First-principles data

pristine monoclinic HfO<sub>2</sub>(-111), surface Hf atom (bonded to 6 O, and to F of the adsorbate; 1.2 Å below the adsorbate-free surface's top heavy atom; one of 3 alike) beside reacted MoF6 (split into F5Mo (on Hf and O) and F (on Hf)), adsorption density 0.76 nm⁻² by PBEsol ΔSCF on r²SCAN+rVV10 geometries (remark: its lab check passed, but had no case like this; its calibration, in a metal, may not carry over; other products may be lower; less sure for a transition metal in a compound) => Hf 4f7/2 core ionization energy (relative to the vacuum level of the surface with no adsorbate, calibrated using one experimental peak) 21.28 eV